Relaxed structures from a DFT study of these cases:
- an N dangling bond (backed by two Si) with O in place of the N near the interface of Si3N4 on the polar faces of Al0.25Ga0.75N
- an N dangling bond (backed by two Si) near the interface of Si3N4 on the polar faces of Al0.25Ga0.75N

They can include metastable forms and reference structures, such as a clean host or a free molecule. Learned potentials proposed many of the starting structures, and made any amorphous part.

A periodic cell (Al20Ga55H20N145OSi50, charge -2), relaxed in HSE06:
291
Lattice="11.4786 0 0 -0.4415 11.4701 0 -0.3003 -0.2072 23.7841" pbc="T T T"
N 10.183 1.224 0.422
N 0.049 6.617 0.524
N 9.179 4.377 0.679
N 7.472 10.323 0.664
N 6.098 4.998 0.786
N 10.567 9.662 0.789
N 4.254 11.052 0.796
N 6.975 1.947 0.878
N 3.844 2.701 0.851
N 0.812 3.534 0.861
N 5.238 8.013 0.927
N 2.115 8.879 0.85
N 1.635 0.407 0.966
N 3.113 5.791 1.013
N 8.323 7.315 0.973
Ga 8.744 2.451 1.159
Al 9.195 10.952 1.171
Ga 6.583 0.172 1.268
Al 0.386 1.67 1.311
Ga 10.134 7.834 1.314
Ga 3.363 0.885 1.443
Ga 5.688 3.164 1.41
Ga 10.955 4.845 1.379
Ga 7.845 5.54 1.449
Ga 1.785 7.03 1.372
Al 0.831 10.179 1.413
Ga 2.607 4.074 1.49
Al 4.785 6.249 1.463
Ga 7.014 8.635 1.471
Ga 3.9 9.299 1.499
N 8.796 2.499 3.231
N 9.209 10.915 3.151
N 6.534 0.152 3.29
N 0.355 1.744 3.254
N 10.964 4.832 3.305
N 10.113 7.828 3.292
N 0.856 10.062 3.325
N 3.492 0.941 3.396
N 5.656 3.303 3.376
N 2.582 4.037 3.436
N 7.827 5.516 3.385
N 4.837 6.309 3.391
N 1.731 7.097 3.379
N 6.949 8.603 3.413
N 3.889 9.296 3.428
Ga 7.004 1.967 3.845
Ga 1.68 0.437 3.892
Ga 10.086 1.216 3.885
Ga 9.203 4.255 3.935
Al 3.047 5.818 3.911
Ga 8.327 7.327 3.934
Ga 10.528 9.642 3.889
Ga 7.454 10.414 3.919
Ga 3.908 2.735 3.997
Ga 0.798 3.503 3.95
Al 6.094 5.031 3.979
Ga -0.036 6.592 3.983
Al 5.226 8.065 3.994
Al 2.132 8.839 3.991
Ga 4.362 11.123 3.995
N 1.69 0.447 5.882
N 10.095 1.205 5.864
N 6.985 1.932 5.865
N 3.893 2.734 5.942
N 0.771 3.529 5.917
N 9.252 4.281 5.899
N 6.106 5.025 5.869
N 2.998 5.832 5.851
N -0.035 6.543 5.943
N 8.332 7.347 5.893
N 5.195 8.115 5.884
N 2.159 8.839 5.897
N 10.527 9.641 5.859
N 7.423 10.439 5.894
N 4.371 11.114 5.965
Al 6.549 0.197 6.504
Ga 3.452 0.943 6.545
Ga 0.376 1.721 6.534
Ga 8.755 2.475 6.479
Ga 5.676 3.232 6.514
Ga 2.567 4.038 6.511
Al 10.979 4.785 6.514
Ga 7.876 5.545 6.48
Ga 4.774 6.307 6.505
Al 1.718 7.08 6.483
Ga 10.106 7.863 6.509
Ga 6.978 8.632 6.482
Al 3.895 9.352 6.503
Ga 0.822 10.134 6.526
Ga 9.204 10.903 6.519
N 6.535 0.203 8.42
N 8.752 2.487 8.436
N 10.988 4.779 8.415
N 7.824 5.543 8.425
N 1.722 7.084 8.379
N 6.942 8.616 8.437
N 3.919 9.317 8.402
N 3.419 0.985 8.517
N 0.41 1.689 8.516
N 5.631 3.269 8.484
N 2.607 3.997 8.479
N 4.823 6.304 8.472
N 10.1 7.901 8.461
N 0.838 10.177 8.508
N 9.205 10.902 8.482
Ga 9.193 4.296 9.015
Al 6.103 5.02 9.043
Ga -0.046 6.594 9.017
Ga 8.309 7.348 9.005
Al 5.219 8.079 9.019
Ga 10.08 1.224 9.095
Ga 6.978 1.984 9.08
Al 3.895 2.745 9.091
Ga 0.839 3.503 9.121
Ga 3.018 5.804 9.087
Ga 2.149 8.849 9.1
Ga 7.422 10.397 9.075
Ga 4.31 11.121 9.053
Al 1.71 0.44 9.151
Ga 10.552 9.682 9.18
N 9.188 4.305 10.944
N 6.121 4.992 10.942
N -0.026 6.636 10.944
N 8.335 7.373 10.916
N 5.205 8.078 10.91
N 10.059 1.287 11.043
N 3.895 2.756 10.995
N 2.958 5.836 11.038
N 7.422 10.403 11.043
N 4.262 11.038 10.997
N 1.675 0.439 11.072
N 7.032 1.971 11.055
N 0.814 3.489 11.122
N 2.17 8.801 11.073
N 10.547 9.746 11.205
Ga 10.961 4.859 11.524
Ga 6.458 0.16 11.6
Al 0.347 1.698 11.635
Al 8.779 2.573 11.574
Ga 5.661 3.218 11.628
Ga 7.855 5.614 11.582
Ga 4.778 6.266 11.564
Ga 10.087 7.891 11.605
Ga 6.976 8.586 11.564
Al 3.92 9.257 11.6
Ga 3.462 0.954 11.695
Al 1.66 7.067 11.677
Ga 2.599 4.05 11.786
Ga 9.121 11.02 11.757
Ga 0.933 10.11 11.871
H 0.239 1.496 13.213
H 3.652 1.093 13.273
N 6.092 0.026 13.434
N 8.933 2.945 13.379
N 10.789 5.199 13.449
N 6.967 8.274 13.448
N 8.071 5.769 13.495
N 5.004 6.106 13.462
N 1.375 7.16 13.546
N 9.974 7.811 13.497
N 4.043 8.691 13.552
N 5.562 3.132 13.73
N 2.94 4.283 13.662
N 9.014 -0.001 13.809
N 1.544 9.834 13.821
H 6.533 3.386 13.941
H -0.027 4.534 13.88
Si 9.146 4.565 13.929
H 4.248 9.622 13.948
Si 8.38 7.415 14.025
Si -0.23 6.842 14.125
Si 5.479 7.62 14.058
Si 4.542 4.651 14.222
H 0.451 2.649 14.321
Si 2.365 8.352 14.322
H 9.313 10.984 14.369
Si 5.614 1.348 14.483
Si 6.95 11.188 14.507
Si 8.839 1.726 14.57
N 0.548 3.403 15.008
Si 2.168 3.913 15.139
Si 0.872 10.605 15.127
N 7.265 1.39 15.154
N 1.514 0.806 15.393
N 9.2 4.322 15.592
N 10.651 10.658 15.553
N 3.361 2.744 15.705
N 8.449 7.864 15.729
N 4.659 0.474 15.779
N 10.104 1.846 15.751
N 5.682 7.675 15.764
N 6.582 10.187 15.808
N 4.693 4.83 15.947
N -0.404 6.795 15.872
Si 10.609 3.463 16.032
N 2.795 8.062 16.001
Si -0.111 0.812 16.161
Si 3.018 1.184 16.153
H 9.027 5.106 16.204
N 1.933 5.259 16.271
Si 7.029 8.605 16.349
Si 4.534 3.335 16.848
Si 9.793 7.596 16.774
Si 4.359 7.94 16.757
N 1.254 10.021 16.753
Si 5.279 10.874 16.826
H 6.436 2.06 16.966
Si 0.469 5.76 17.028
Si 3.435 5.392 17.068
Si -0.393 10.214 17.186
N 4.221 9.586 17.378
N 11.059 4.211 17.472
Si 2.492 9.177 17.452
N 5.673 2.341 17.584
H 6.844 5.98 17.615
N 2.591 1.369 17.794
N 10.266 8.931 17.822
N -0.165 0.339 17.876
N 4.045 6.707 17.943
N 9.402 6.439 17.959
N 6.824 0.1 18.09
N 3.502 4.002 18.061
N 7.068 8.773 18.055
H 2.057 0.629 18.22
N 0.566 6.783 18.44
Si 7.919 5.969 18.621
Si 2.689 2.734 18.82
Si 10.063 3.897 18.918
Si 7.309 10.352 18.9
N 9.652 2.232 19.023
Si 5.908 1.281 19.054
N 8.372 4.439 19.23
N 2.075 8.872 19.167
Si 10.362 0.705 19.324
Si 10.54 6.551 19.274
N 8.954 10.702 19.411
Si 10.04 9.32 19.532
H 8.821 2.213 19.62
Si 6.472 8.116 19.628
Si 4.261 6.289 19.682
N 1.327 3.071 19.831
Si 1.589 7.295 19.77
N 4.995 -0.069 19.871
N 10.952 5.005 19.932
N 3.814 2.284 20.007
N 5.39 4.921 20.046
N 2.545 5.887 20.086
N 7.448 6.79 20.058
N 4.848 7.891 20.141
N 6.375 2.541 20.189
N 9.798 7.8 20.227
N 2.134 0.343 20.34
Si 7.102 4.088 20.32
N 6.598 9.681 20.295
N -0.064 9.914 20.442
Si 1.681 10.087 20.417
Si 1.15 4.696 20.46
Si 4.895 3.373 20.617
Si 3.769 0.714 20.684
Si 4.825 9.711 20.704
Si 1.156 1.639 20.912
N 11.043 0.989 21.01
H -0.409 10.735 20.964
H 0.116 8.249 21.314
Si 8.591 7.227 21.35
N 0.667 7.394 21.361
N 3.05 9.882 21.511
O 8.411 1.445 21.692
N 7.37 4.383 22.045
N 0.906 4.914 22.185
N 9.589 5.989 22.196
H 7.964 10.867 22.155
Si 9.829 1.552 22.27
N 4.542 3.617 22.289
N 4.043 0.9 22.367
N 1.724 2.338 22.398
N 10.311 3.219 22.436
H 5.422 6.12 22.431
N 7.858 8.257 22.407
N 5.349 9.95 22.38
Si -0.146 6.246 22.469
Si 7.089 9.765 22.536
Si 9.004 4.409 22.693
Si 5.781 4.742 22.809
Si 3.928 10.756 22.828
Si 3.453 2.397 22.909
Si 0.494 3.446 22.919
H 1.887 8.664 23.614
H 10.3 9.426 23.553
H 7.944 7.357 23.711
H 4.949 7.87 23.691

A periodic cell (Al20Ga55H20N145OSi50, charge +1, net moment 1 μB), relaxed in HSE06:
291
Lattice="11.4786 0 0 -0.4415 11.4701 0 -0.3003 -0.2072 23.7841" pbc="T T T"
H 7.192 10.314 0.022
N 10.17 1.178 0.454
N 0.033 6.625 0.535
N 9.165 4.403 0.676
N 6.971 1.986 0.829
N 3.819 2.717 0.832
N 0.733 3.51 0.83
N 6.077 5.027 0.766
N 2.114 8.897 0.846
N 10.552 9.672 0.826
N 4.299 11.081 0.77
N 8.296 7.366 0.922
N 5.232 8.039 0.916
N 1.623 0.41 0.951
N 3.088 5.801 0.965
N 7.448 10.417 0.994
Ga 8.723 2.495 1.236
Al 0.387 1.667 1.349
Ga 10.131 7.849 1.334
Al 9.231 10.95 1.31
Ga 6.528 0.28 1.435
Ga 3.349 0.893 1.432
Ga 5.671 3.195 1.408
Ga 10.942 4.865 1.394
Ga 7.824 5.568 1.443
Ga 1.779 7.048 1.377
Al 0.827 10.184 1.422
Ga 2.562 4.09 1.458
Al 4.75 6.266 1.458
Ga 6.977 8.625 1.545
Ga 3.891 9.331 1.492
N 9.212 10.927 3.228
N 0.343 1.747 3.266
N 8.784 2.51 3.251
N 10.954 4.84 3.307
N 10.093 7.833 3.295
N 0.85 10.07 3.33
N 6.516 0.199 3.381
N 3.482 0.95 3.381
N 5.646 3.32 3.367
N 2.561 4.047 3.406
N 7.815 5.539 3.367
N 4.815 6.324 3.378
N 1.723 7.107 3.374
N 3.888 9.317 3.419
N 6.939 8.606 3.453
Ga 1.675 0.44 3.91
Ga 10.084 1.233 3.935
Ga 6.988 2.01 3.922
Ga 9.193 4.279 3.947
Al 3.03 5.822 3.918
Ga 10.535 9.64 3.926
Ga 3.89 2.749 3.989
Ga 0.79 3.512 3.961
Al 6.078 5.052 3.977
Ga -0.042 6.6 3.991
Ga 8.321 7.334 3.976
Al 5.205 8.074 4.013
Al 2.13 8.848 3.996
Ga 7.441 10.427 3.969
Ga 4.332 11.138 4.034
N 1.685 0.452 5.889
N 10.088 1.217 5.891
N 6.98 1.951 5.901
N 3.886 2.741 5.936
N 0.766 3.534 5.921
N 9.244 4.292 5.901
N 6.099 5.036 5.865
N 2.991 5.833 5.852
N -0.039 6.55 5.944
N 8.327 7.351 5.915
N 5.184 8.12 5.896
N 2.156 8.843 5.9
N 10.527 9.642 5.88
N 7.415 10.445 5.923
N 4.359 11.121 5.987
Al 6.54 0.205 6.525
Ga 0.376 1.726 6.548
Ga 8.755 2.489 6.505
Ga 5.662 3.25 6.527
Ga 2.56 4.042 6.516
Al 10.974 4.793 6.518
Ga 7.867 5.55 6.494
Ga 4.765 6.312 6.512
Al 1.714 7.084 6.487
Ga 10.105 7.865 6.527
Ga 6.968 8.635 6.5
Al 3.886 9.356 6.521
Ga 0.823 10.137 6.54
Ga 9.203 10.907 6.537
Ga 3.443 0.953 6.557
N 6.532 0.205 8.434
N 10.984 4.781 8.419
N 7.821 5.544 8.435
N 1.722 7.082 8.385
N 6.94 8.615 8.45
N 3.917 9.317 8.416
N 3.417 0.987 8.527
N 0.411 1.688 8.525
N 8.754 2.491 8.453
N 5.627 3.274 8.494
N 2.605 3.996 8.489
N 4.819 6.304 8.481
N 10.1 7.899 8.473
N 0.841 10.179 8.518
N 9.207 10.904 8.493
Ga 9.191 4.3 9.021
Al 6.102 5.024 9.045
Ga -0.046 6.593 9.019
Ga 8.309 7.35 9.009
Al 5.218 8.08 9.024
Ga 10.082 1.224 9.101
Ga 6.98 1.986 9.079
Al 3.895 2.741 9.085
Ga 0.83 3.502 9.11
Ga 3.017 5.804 9.081
Ga 2.148 8.847 9.102
Ga 7.423 10.397 9.075
Ga 4.307 11.121 9.056
Al 1.71 0.441 9.16
Ga 10.554 9.682 9.18
N 9.191 4.304 10.949
N -0.02 6.631 10.949
N 8.339 7.371 10.923
N 5.207 8.07 10.919
N 3.905 2.745 11.002
N 6.125 4.994 10.95
N 7.429 10.399 11.044
N 4.265 11.033 11.003
N 1.681 0.439 11.09
N 10.066 1.286 11.05
N 7.037 1.97 11.058
N 0.816 3.487 11.124
N 2.964 5.821 11.057
N 2.174 8.79 11.077
N 10.554 9.742 11.205
Ga 10.959 4.859 11.517
Ga 6.467 0.154 11.582
Al 0.348 1.696 11.641
Al 8.786 2.569 11.571
Ga 5.677 3.219 11.599
Ga 7.865 5.613 11.576
Ga 4.787 6.265 11.552
Ga 10.092 7.891 11.596
Ga 6.982 8.586 11.557
Al 3.921 9.252 11.594
Ga 3.471 0.936 11.698
Ga 2.605 4.023 11.693
Al 1.661 7.062 11.673
Ga 9.132 11.014 11.741
Ga 0.933 10.101 11.855
H 0.243 1.546 13.227
H 3.702 1.114 13.276
N 6.119 0.024 13.421
N 8.933 2.943 13.38
N 10.782 5.195 13.448
N 6.972 8.269 13.448
N 8.06 5.762 13.5
N 4.978 6.107 13.47
N 9.986 7.803 13.492
N 1.405 7.109 13.56
N 4.05 8.682 13.556
N 3.004 4.25 13.703
N 9.039 -0.002 13.804
N 5.597 3.139 13.751
N 1.558 9.8 13.813
H 6.585 3.373 13.913
H -0.036 4.529 13.867
Si 9.141 4.561 13.928
H 4.248 9.618 13.942
Si 8.389 7.406 14.01
Si 5.482 7.63 14.049
Si -0.225 6.831 14.115
H 0.475 2.676 14.31
Si 4.659 4.655 14.269
Si 2.38 8.331 14.322
H 9.34 10.978 14.353
Si 5.66 1.346 14.454
Si 6.979 11.183 14.484
Si 8.863 1.718 14.559
N 0.554 3.421 15.014
Si 0.905 10.599 15.104
N 7.29 1.381 15.155
Si 2.137 3.958 15.211
N 1.543 0.809 15.348
N 10.684 10.661 15.528
N 9.197 4.322 15.598
N 3.354 2.799 15.669
N 8.462 7.859 15.716
N 4.673 0.516 15.752
N 10.122 1.85 15.754
N 5.689 7.664 15.757
N 6.591 10.185 15.787
N -0.387 6.798 15.867
Si 10.608 3.474 16.034
N 4.742 4.855 15.979
N 2.812 8.047 16.015
Si -0.081 0.816 16.126
Si 3.036 1.201 16.099
H 9.03 5.116 16.2
N 1.96 5.302 16.277
Si 7.037 8.598 16.299
N 1.292 10.035 16.744
Si 9.806 7.595 16.753
Si 4.379 7.957 16.754
Si 5.281 10.891 16.777
H 6.433 2.077 16.928
Si 4.555 3.367 16.853
Si 0.478 5.78 17.024
Si 3.463 5.429 17.085
Si -0.358 10.212 17.15
N 4.24 9.607 17.361
N 11.076 4.233 17.466
Si 2.511 9.177 17.453
N 5.695 2.372 17.571
N 2.6 1.402 17.741
H 6.824 6.065 17.692
N -0.119 0.335 17.848
N 10.306 8.928 17.788
N 9.412 6.446 17.95
N 6.846 0.144 18.029
N 3.494 4.013 18.04
N 4.075 6.733 17.969
N 7.082 8.792 18.012
H 2.016 0.666 18.113
N 0.605 6.769 18.448
H 8.752 2.158 18.516
Si 7.938 6.009 18.654
Si 7.38 10.387 18.727
Si 2.686 2.739 18.797
Si 10.066 3.909 18.911
Si 5.9 1.3 19.019
N 9.663 2.226 18.958
N 8.364 4.447 19.204
Si 10.572 6.532 19.244
N 2.122 8.857 19.187
Si 10.383 0.705 19.263
N 8.993 10.698 19.329
Si 10.117 9.314 19.491
Si 6.525 8.155 19.585
Si 4.293 6.31 19.697
N 4.995 -0.055 19.809
N 1.326 3.045 19.825
Si 1.608 7.279 19.797
N 3.857 2.29 19.941
N 10.946 4.991 19.93
N 5.425 4.921 20.024
N 2.575 5.878 20.125
N 7.504 6.874 20.101
N 4.918 7.962 20.133
N 6.413 2.503 20.218
N 9.895 7.794 20.18
N 6.681 9.791 20.184
N 2.151 0.337 20.335
Si 7.112 4.073 20.3
N -0.011 9.901 20.437
Si 1.735 10.08 20.422
Si 1.136 4.668 20.476
Si 4.905 3.377 20.614
Si 3.783 0.737 20.653
Si 4.812 9.773 20.663
Si 1.133 1.607 20.899
H -0.371 10.716 20.949
N 10.995 0.948 20.979
Si 8.694 7.373 21.332
N 0.697 7.361 21.402
H 0.154 8.223 21.358
N 3.166 9.917 21.516
Si 7.299 10.104 21.793
O 8.585 0.111 22.016
N 7.337 4.34 22.035
N 0.764 4.819 22.184
N 9.544 6.019 22.207
N 8.185 8.723 22.199
N 4.066 0.959 22.327
N 4.494 3.654 22.26
N 5.567 10.199 22.259
Si 9.804 1.207 22.385
N 1.662 2.295 22.39
N 10.083 3.006 22.374
H 5.448 6.145 22.397
Si -0.172 6.232 22.499
Si 8.947 4.394 22.69
Si 5.751 4.756 22.798
Si 4.072 10.857 22.81
Si 3.414 2.422 22.897
Si 0.35 3.334 22.89
H 1.883 8.677 23.61
H 10.207 9.446 23.589
H 7.94 7.329 23.698
H 4.963 7.872 23.68
